Computed values

Crystal  Case  Theory  Remark  ΔE_seg for the most stable segregation site, bulk Ru substitutional reference (negative = attractive) [eV]
Pd in hcp Ru at the symmetric tilt grain boundary with boundary plane (10-11) and rotation axis [1-210]  one solute atom per 0.66 nm²  RPBE  the same calculation in r2SCAN missed its lab check  -0.14